The reaction GeCl4(g) → GeCl3* + Cl* (dissociative adsorption) at two top atoms that surface each other across a trough (bare Si and bare Si) on otherwise hydrogen-covered silicon (110) surface (1.25 nm² simulation cell) was studied in HSE06-D3(BJ)//r2SCAN+rVV10 (remark: not checked against measurements), where its adsorption energy before reaction (negative if bound) equals -0.51 eV and its reaction energy (from the separated reactants to the product) equals -3.16 eV.
The reaction O-H* + SiMe3Cl → O-SiMe2Cl* + CH4 (first ligand exchange) on α-cristobalite SiO2(101) with 4.9 single silanols per nm² (1.63 nm² cell) was studied in ωB97M-V//r2SCAN+rVV10 with a CCSD(T) cluster correction (remark: not checked against measurements), where its adsorption energy before reaction (negative if bound) equals -0.54 eV.